1. rhombohedral Ag₃Cu₂Al₂ (R3m): PET-MAD-S 1.6 (machine-learned potential) G_Hill 35.14 GPa, VRH Young's modulus 94.28 GPa, elastic stiffness c11 153.1 GPa, elastic stiffness c12 79.03 GPa, elastic stiffness c13 64.94 GPa, elastic stiffness c33 168.7 GPa
2. monoclinic Sb₄SeSTe₄ (Pm): rev-vdW-DF2 G_Hill 18.09 GPa, VRH Young's modulus 44.94 GPa, frequency of the highest optical mode at Γ in the computed cell 216.7 cm^-1, alloy formation enthalpy from the P2/m parent compounds Sb₂SeTe₂ and Sb₂STe₂ -0.106 meV/atom, Voigt-Reuss-Hill Poisson ratio ν_VRH 0.242
3. tetragonal Rb₂Li₂STe (P4mm): PET-OMat-S (machine-learned potential) G_Hill 12.51 GPa, VRH Young's modulus 31.19 GPa, elastic stiffness c11 38.69 GPa, elastic stiffness c12 11.99 GPa, elastic stiffness c13 13.32 GPa, elastic stiffness c33 30.76 GPa
4. tetragonal InAlS₂ (I4/mcm): PET-MAD-S 1.6 (machine-learned potential) G_Hill 22.80 GPa, VRH Young's modulus 57.33 GPa, elastic stiffness c11 70.48 GPa, elastic stiffness c12 27.73 GPa, elastic stiffness c13 8.95 GPa, elastic stiffness c33 126.9 GPa
5. tetragonal Zr₂Co (I4/mcm): MACE-MPA-0 (machine-learned potential) G_Hill 23.59 GPa, VRH Young's modulus 66.44 GPa, elastic stiffness c11 159.0 GPa, elastic stiffness c12 125.3 GPa, elastic stiffness c13 89.07 GPa, elastic stiffness c33 164.0 GPa
6. tetragonal Mn₄Al₃ (I4/mmm): PET-OMat-S (machine-learned potential) G_Hill 107.5 GPa, VRH Young's modulus 262.5 GPa, elastic stiffness c11 282.7 GPa, elastic stiffness c12 99.59 GPa, elastic stiffness c13 120.4 GPa, elastic stiffness c33 185.8 GPa
7. rhombohedral Pb₅S₃Te₂ (R3̄m): MACE-MPA-0 (machine-learned potential) G_Hill 21.92 GPa, VRH Young's modulus 56.25 GPa, elastic stiffness c11 71.27 GPa, elastic stiffness c12 25.49 GPa, elastic stiffness c13 34.00 GPa, elastic stiffness c33 59.83 GPa
8. orthorhombic CdHg₂SeTe₂ (Imm2): Stillinger-Weber (force field) G_Hill 17.87 GPa, VRH Young's modulus 47.39 GPa, Voigt-Reuss-Hill Poisson ratio ν_VRH 0.326, polycrystalline longitudinal sound velocity 3.060 km s⁻¹, aggregate shear-wave velocity V_S 1.555 km s⁻¹, Debye temperature Θ_D from the average sound velocity 163.8 K
9. rhombohedral LiLuSe₂ (R3̄m): HISS G_Hill 29.77 GPa, VRH Young's modulus 73.76 GPa, elastic stiffness c11 109.8 GPa, elastic stiffness c12 27.91 GPa, elastic stiffness c13 20.44 GPa, elastic stiffness c33 75.08 GPa
10. trigonal RbPtO₆I (P312): DFT (PBEsol) G_Hill 25.26 GPa, VRH Young's modulus 65.92 GPa, elastic stiffness c11 160.9 GPa, elastic stiffness c12 82.47 GPa, elastic stiffness c13 20.05 GPa
11. rhombohedral InGaSSe (R3m): PET-OMat-S+D3(BJ) (machine-learned potential) G_Hill 18.78 GPa, VRH Young's modulus 46.95 GPa, elastic stiffness c11 84.44 GPa, elastic stiffness c12 24.22 GPa, elastic stiffness c13 11.34 GPa, elastic stiffness c33 40.92 GPa
12. monoclinic Ag₄Al₂Ga (Pm): PET-MAD-S 1.6 (machine-learned potential) G_Hill 25.19 GPa, VRH Young's modulus 68.87 GPa, frequency of the highest optical mode at Γ in the computed cell 310.0 cm^-1, alloy formation enthalpy from the R3m parent compounds Ag₄Al₃ and Ag₄Ga₃ 1.586 meV/atom, Voigt-Reuss-Hill Poisson ratio ν_VRH 0.367, polycrystalline longitudinal sound velocity 3.906 km s⁻¹